glassy Te₆₃Si₂₉Ga₈ was studied in r2SCAN+rVV10 (remark: a learned potential made the glass), where its harmonic specific heat at 100 K equals 0.175 kJ/(kg K), its harmonic specific heat at 150 K equals 0.208 kJ/(kg K), its harmonic specific heat at 200 K equals 0.227 kJ/(kg K), its harmonic specific heat at 250 K equals 0.238 kJ/(kg K), its harmonic specific heat at room temperature equals 0.245 kJ/(kg K) and its harmonic specific heat at 400 K equals 0.253 kJ/(kg K).

Within r2SCAN+rVV10, glassy Te₈₂Si₁₂Se₆ (remark: a learned potential made the glass) is found to have a harmonic specific heat at 500 K of 0.218 kJ/(kg K) and a harmonic specific heat at 600 K of 0.219 kJ/(kg K).